First-principles data

We ran r²SCAN+rVV10 on the (010) surface of Rb2HOBr in P21/m (8.8 Å film) and found that its ionization potential is 5.0 eV.
When a sheet of HfTeHI in R3m (1 layer) is calculated with r²SCAN+D3(BJ), the cleavage energy is 0.4 J/m2.
We ran DFT-PBEsol on Ru substituting for Rh in MgRh2Pt in P4/mmm (1 in 16) and found that its density of states within about 0.4 eV of the Fermi level is 0.898 states/eV per atom.
When CdSn4Te5 (110) in #79 (13.9 Å thick film) is calculated with DFT-HSE06 (remark: doubtful: it includes the strain energy of another functional's geometry), the surface energy is 0.2 J/m2.
We ran rMS-RPBEl on Ga2S2Se in #12 and found that its density of states within about 0.4 eV of the Fermi level is 0.190 states/eV per atom.
When LaAu2Ge2 in Fmmm is calculated with DFT-PBEsol, the density of states within about 0.4 eV of the Fermi level is 0.284 states/eV per atom.
When Ca2ZnO3 in #36 is calculated with DFT-HSE06, the volume is 15 Å³/atom.
When Cs2SnBr4I2 in I4/mmm is calculated with GAM (remark: doubtful), the hole mass (harmonic mean over directions) is 1.130 m_e.
When BaAu2SnSeS3 in #1 is calculated with DFT-HSE06, the hole mass (harmonic mean over directions) is 0.608 m_e and the energy of mixing from BaAu2SnS4 and BaAu2SnSe4 in the I222 structure is 3.162 meV/atom.
When Ga-site Zn (Zn(Ga)) (site 1 of 2) in Ga2Al3P3Sb2 in #8 (1 out of 6) is calculated with DFT-PBEsol, the substitution energy is 0.4 eV.
When Rb2LiVS4 (010) in #70 (13.0 Å thick film) is calculated with DFT (LDA), the ionization potential is 5.0 eV.
We ran PET-OMAD-S (machine-learned potential) on AgCu3 in P4/nmm and found that its elastic constant C44 is 75.37 GPa, its Poisson's ratio (Hill average) is 0.394, its longitudinal speed of sound in a polycrystal is 4.333 km/s, its transverse speed of sound in a polycrystal is 1.814 km/s and its elastic Debye temperature is 261.8 K.
We ran r²SCAN+D3(BJ) on the (100) surface of BaZnO2 in Pna21 (15.8 Å film) and found that its electron affinity is 0.5 eV.
We ran DFT-PBEsol on Au2GeBi2 in #2 and found that its lattice constant a is 4.232 Å, its lattice constant b is 6.310 Å, its lattice constant c is 9.249 Å, its density is 12.80 g/cm³, its mean distance to the nearest neighbour is 2.746 Å and its shortest distance between two atoms is 2.584 Å.
We ran DFT-HSE06 on Pt2AuAg8 (100) in #12 (14.0 Å thick film) and found that its calculated band gap is 0.0 eV.
When Hf-site W (W(Hf)) in ScHf2B6 in #162 (1 out of 12) is calculated with DFT-r2SCAN, the substitution energy is 1.7 eV.
We ran DFT (LDA) on a 2D sheet of PoHgSe2 in #12 (1-layer-thick film) and found that its electron affinity is 4.2 eV.
When Zr substituting for Mo in MoP2 in Cmc21 (1 in 12) is calculated with DFT-r2SCAN, the substitution energy is -0.5 eV.
When PbCdSe2 in #186 is calculated with DFT-r2SCAN, the electron effective mass is 0.29 m_e.
We ran PET-OMat-S (machine-learned potential) on IrCu in #129 and found that its shear modulus (Hill average) is 101.5 GPa, its Young's modulus (Hill average) is 262.1 GPa, its elastic constant C11 is 379.4 GPa, its elastic constant C12 is 126.6 GPa, its elastic constant C13 is 167.5 GPa and its elastic constant C33 is 233.5 GPa.
When 2H-vanadium diselenide is calculated with HLE17, the density of states within about 0.2 eV of the Fermi level is 0.257 states/eV per atom, the spin polarisation near the Fermi level is 94.85 % and the largest spin moment on one atom is 1.803 μB.
We ran rev-vdW-DF2 on the (110) surface of ScRh4 in I4/m (4.3 Å film) and found that its calculated band gap is 0.0 eV.
When a (0001)-cut slab of MoRu2 (approximately 13 Å thick, with Co on the outermost Ru sites) is calculated with DFT-HSE06, the magnetic moment is 0.6 μB/atom.
We ran HSE06+D3(BJ) on a 2D sheet of Th2S2SeH2 in #166 (1-layer-thick film) and found that its electron affinity is 4.2 eV.
When the (100) surface of SrMg2Rh2 in P4/mbm (3.9 Å film) is calculated with rMGGAC (remark: doubtful), the work function is 3.1 eV.
We ran DFT-HSE06 on MgHgZn2TeSe3 in #8 and found that its density is 5.570 g/cm³, its mean distance to the nearest neighbour is 2.541 Å, its lattice constant a is 8.397 Å, its lattice constant b is 8.454 Å, its lattice constant c is 7.360 Å and its β of the conventional cell is 124.7 °.
When Ga-site Zr (Zr(Ga)) in V2GaC in #194 (1 out of 8) is calculated with DFT-r2SCAN, the density of states within about 0.4 eV of the Fermi level is 0.577 states/eV per atom.
We ran HISS on In-site Ga (Ga(In)) in La2InGe2 in #127 (1 out of 6) and found that its density of states within about 0.4 eV of the Fermi level is 0.362 states/eV per atom.
When Co-site Pt (Pt(Co)) (next to 4 Co, 4 Ru and 4 Ta) in Ta2Ru3Co3 in #99 (1 out of 12) is calculated with DFT-r2SCAN, the substitution energy is -1.3 eV.
We ran DFT (LDA) on a 2D sheet of SrPb2O2Cl2 in #12 (1-layer-thick film) and found that its electron effective mass is 0.51 m_e.
We ran HISS on MgCd2ZnS4 (11-20) in #160 (4.0 Å thick film) and found that its ionization potential is 7.1 eV.
When the (10-10) surface of Sc3IrGa5 in P-62m (17.1 Å film) is calculated with DFT-r2SCAN, the calculated band gap is 0.0 eV.